Simulation summary

formula; system; theory; remark; ⁷¹Ga C_Q [MHz]; quadrupolar asymmetry
InGaZnO4 in a low-density amorphous state at 5.24 g/cm³; "Ga atom (bonded to 4 O; 2.53 Å from the defect) at an O vacancy holding one H (charge -1; as H on metal; the missing O was bonded to 2 Ga and 1 Zn; nearest metals Ga at 1.4 Å, Ga at 1.4 Å, Zn at 1.9 Å, Ga at 3.8 Å and In at 3.8 Å)"; r²SCAN; "such values missed their lab check; a learned potential made the glass; metals trap two of the electrons, and in HSE06 such forms are almost never as stable as charge +1"; -15.5; 0.75